Simulation summary

tetragonal NbCoIrSi2 [I-4m2] by PET-OMat-S (machine-learned potential) -> arithmetic mean of the Voigt and Reuss shear moduli 75.93 GPa, isotropic Young's modulus in the Voigt–Reuss–Hill (VRH) scheme 202.5 GPa, single-crystal elastic constant C11 297.4 GPa, single-crystal elastic constant C12 138.5 GPa, single-crystal elastic constant C13 150.3 GPa, single-crystal elastic constant C33 360.2 GPa
MgYIr2Ga2 [P-3m1], +1% biaxial strain in the (0001) plane by MACE-MPA-0 (machine-learned potential) -> strain energy per atom 2.509 meV/atom, mean in-plane stress (negative in compression) 2.228 GPa